Simulation summary

When Tl2NbVBr6 [P21/m] is calculated with r2SCAN+U+rVV10, the average volume per atom is 29.0 Å3/atom.
We ran HSE on LiMgBO3 [P-1] and found that its average volume per atom is 9.5 Å3/atom.
We ran r2SCAN+U on MnInO3 [R3] and found that its average volume per atom is 11.5 Å3/atom.
When RbHgNbF6 [F-43m] is calculated with r²SCAN, the average volume per atom is 24.2 Å3/atom.
We ran r²SCAN on Ca4Nb2O9 [P3] and found that its average volume per atom is 13.3 Å3/atom.
When Y2AuIn [Fm-3m] is calculated with GGA-PBE, the average volume per atom is 25.3 Å3/atom.
When Na5GaGe2 [P21/m] is calculated with r²SCAN, the average volume per atom is 26.3 Å3/atom.
When Rb2NdScSe4 [R3m] is calculated with r2SCAN+rVV10, the average volume per atom is 29.9 Å3/atom.
We ran r²SCAN on BaAgSi [Immm] and found that its average volume per atom is 28.1 Å3/atom.
We ran r2SCAN+rVV10 on arsenopyrite-type RuSbTe and found that its average volume per atom is 22.1 Å3/atom.
When Sc2Pd3AgSi4 [P4/nmm] is calculated with r²SCAN, the average volume per atom is 16.4 Å3/atom.
When K4(CO3)(O2) [P-1] is calculated with r²SCAN, the average volume per atom is 18.1 Å3/atom.
We ran optB86b-vdW on Cs2CaSbI [P4/nmm] and found that its average volume per atom is 47.9 Å3/atom.
We ran r2SCAN+U on Ba8Mn13Ge3O40 [P2/m] and found that its average volume per atom is 12.8 Å3/atom.
We ran r²SCAN on CrB2O6 [I41] and found that its average volume per atom is 16.7 Å3/atom.
We ran GGA-PBE on BeIn2Te4 [I-42m] and found that its average volume per atom is 37.7 Å3/atom.